When an In atom (bonded to 4 O; 3.73 Å from the defect) at an O vacancy holding one H (charge +1; as H on metal; the missing O was bonded to 1 In and 2 Zn; nearest metals In at 1.9 Å, Zn at 2.2 Å, Zn at 2.3 Å, Zn at 3.3 Å and In at 4.1 Å) in amorphous InGaZnO4 of low density (5.24 g/cm³) is calculated with r2SCAN (remark: such values missed their lab check, which had only other elements; a learned potential made the glass; includes a lasting rearrangement of the glass), the quadrupole coupling constant C_Q of ¹¹⁵In is -207 MHz and the quadrupolar asymmetry parameter η_Q is 0.67.
We ran r2SCAN on an O atom (bonded to 1 In and 3 Zn; to 2 In and 3 Zn without the defect; 2.41 Å from the defect) at an O vacancy (charge +2; the missing O was bonded to 2 In and 2 Zn; nearest metals Zn at 2.1 Å, In at 2.3 Å, In at 2.5 Å, Zn at 3.0 Å and Zn at 3.1 Å) in amorphous In-Zn-O with In:Zn = 1:1 (remark: such values missed their lab check; a learned potential made the glass; the sign means little, as η is near 1) and found that its ¹⁷O C_Q is -1.28 MHz and its quadrupolar asymmetry parameter η_Q is 0.90.
When the lithium–barium neutral-atom pair in isolation (lowest potential curve found, separated-atom asymptote set to zero) is calculated with scalar-relativistic CCSD(T) (remark: not checked against measurements), the interatomic potential at 0.35 Å is 971.3 eV, the interatomic potential at 0.4 Å is 707.2 eV, the interatomic potential at 0.45 Å is 531.1 eV, the interatomic potential at 0.6 Å is 246.1 eV, the interatomic potential at 0.7 Å is 153.6 eV and the interatomic potential at 0.8 Å is 100.3 eV.
We ran r2SCAN+rVV10 on a restructured bare (001) surface of monoclinic HfO2 following uptake of 17.1 HF per nm² (1.05 nm² supercell) (remark: a rebuilt layer, which a real surface needn't reach) and found that its initial-state mean Bader charge of the surface oxygen atoms that go on to bond 1 added H is -1.35 e, its mean Bader charge of surface O bonded to 1 added H, after modification is -1.31 e, its average backbond length to Hf before the modification for surface O bound to 1 of the added H (intact backbonds only) is 2.158 Å and its average backbond length to Hf after the modification for surface O bound to 1 of the added H (intact backbonds only) is 2.184 Å.
We ran HSE06 ΔSCF on r2SCAN+rVV10 geometries on a Si atom (bonded to 2 H, and to O of the surface) of intact adsorbed SiH2 on non-crystalline Al2O3 carrying 7.2 OH per nm² of surface (areal coverage of 0.90 per square nanometer) (remark: not checked against measurements; one small patch, and a learned potential made the glass; the surface is metastable, as it has a lower form; at best metastable, as a reacted form is lower; a bond of the surface opens) and found that its ΔE_B(Si 2p3/2) relative to Si bound to 2 H in SiH2(g) is -3.14 eV.
We ran r2SCAN+rVV10 on (dimethylamino)trimethylsilane adsorbed on α-cristobalite SiO2(101) with 4.9 Q³ silanols per nm² (surface cell area 1.63 nm²) and found that its μ_cell(after adsorption) − μ_cell(before adsorption), positive for the positive end outward is 0.44 e Å, its adsorption-energy ZPE correction is 0.03 eV and its adsorption entropy from harmonic vibrational frequencies at 250 °C and 1 bar is -190 J/(mol K).
When the crystal surface cut parallel to the (6 -1 1) plane of cubic ruthenium aluminide (RuAl) (Pm-3m) (unreconstructed, vicinal to Al-ended (100), second lowest-energy edge termination in PBEsol at midway chemical potentials, whose least coordinated atom is Al with 4 neighbours, with 1 more Al atom per period than the crystal and its terraces would have) is calculated with PBEsol (remark: not checked against measurements), the surface energy per unit area (chemical potentials midway between the pure elements' limits) is 1.89 J m⁻².
When wurtzite Al0.67Sc0.33N with Gd on 16.7% of the cation sites (stress-free, one quasi-random Al24Sc16Gd8N48 cell, uniform polarization reversal through the layered hexagonal structure) is calculated with HSE06 on r2SCAN+rVV10 geometries (remark: not checked against measurements), the activation barrier for ferroelectric switching is 110.0 meV per formula unit.
We ran RPBE on hexagonal aluminum nitride (AlN) (P6_3mc) (hexagonal wurtzite, shear plane (0001), shear direction [1-100], cell otherwise free to deform) and found that its Cauchy shear stress at 1.4% shear strain is 1.54 GPa, its Cauchy shear stress at 3.5% shear strain is 3.83 GPa, its Cauchy shear stress at 7% shear strain is 7.48 GPa, its Cauchy shear stress at 10.5% shear strain is 10.8 GPa, its Cauchy shear stress at 14% shear strain is 13.6 GPa and its Cauchy shear stress at 17.5% shear strain is 15.9 GPa.
We ran RPBE//rev-vdW-DF2 on CH2C(OH)CHCO(ads) → CH2C(O)CHCO(ads) + H(ads) on the Ru(0001) surface (remark: not checked against measurements) and found that its surface reaction energy ΔE, each adsorbate in its own cell is -0.53 eV.
We ran r2SCAN on the Al-P pair (Al on Cu's site and P on Cu's site) in Cu (Fm-3m) (108-site supercell, 3.65 Å apart, on lattice sites 3.57 Å apart, sharing 4 host neighbours) (remark: this method missed its lab check on indium's pairs in Cu and Ag; may not be converged with the k-mesh) and found that its E_b (positive if bound) is -0.036 eV.
We ran r2SCAN on the TSD with Burgers vector 1c in hexagonal indium nitride (InN) (P6_3mc) (Burgers vector b = [0001], ξ ∥ [0001], most stable core structure found, periodic dipole array, core–core distance 20 Å) (remark: not checked against measurements; the cell has little or no gap, so it may not be converged) and found that its minimum bond angle at the core is 60 degrees and its upper limit of the bond-angle range at the core is 154 degrees.
When an O atom (bonded to 1 Ga and 3 Zn; 3.63 Å from the defect) at interstitial H (charge +1; as a hydroxyl; nearest metals Zn at 2.5 Å, Zn at 2.5 Å, Zn at 2.6 Å, Zn at 2.7 Å and Ga at 3.2 Å) in amorphous In-Ga-Zn-O (In:Ga:Zn = 1:1:4) is calculated with LAK on r2SCAN geometries (remark: such values missed their lab check; a learned potential made the glass), the ¹⁷O C_Q is 1.90 MHz.
We ran ωB97M-V//ωB97X-D3(BJ) on the gas-phase dissociation SnBrI3⁺ → SnBrI2 + I⁺ (remark: not checked against measurements) and found that its dissociation energy at 0 K is 3.23 eV.
When the As_Se defect in wurtzite cadmium selenide (P6_3mc) (dopant-favourable growth limit, (Δμ_As, Δμ_Se) = (-0.1, -1.26) eV with respect to the elements) is calculated with r2SCAN+rVV10 with HSE06 band edges (remark: not checked against measurements), the charge-state +3 formation energy (E_F at the VB maximum) is 0.98 eV, the charge-state +2 formation energy (E_F at the VB maximum) is 1.15 eV, the charge-state 0 formation energy (E_F at the VB maximum) is 1.19 eV, the charge-state -1 formation energy (E_F at the VB maximum) is 1.82 eV and the defect formation energy with E_F halfway between the VBM and CBM is 1.03 eV.
We ran RPBE on rescaled PBEsol geometries on the B step (close-packed, with a triangular microfacet) on the N-ended (111) surface of TiN (Fm-3m) (unreconstructed, one layer high, from the vicinal (553) surface with terraces 11.2 Å wide, lowest-energy edge termination in PBEsol at midway chemical potentials, whose least coordinated atom is N with 3 neighbours, with 0.67 fewer N atoms per period than the crystal and its terraces would have) (remark: the same calculation in r2SCAN+rVV10 missed its lab check; a single point with large forces left, so relaxing it would change the energy; the unreconstructed terrace may be unstable against steps) and found that its ledge energy per edge period with μ at the mean of its pure-element bounds is -541 meV, its formation energy per unit length of step edge (chemical potentials centered between the pure-element bounds) is -178.6 meV/Å, its step formation energy per period in the Ti-rich limit (μ_Ti of pure Ti) is -1563 meV and its step formation energy per period in the N-rich limit (μ_N of pure N) is 482 meV.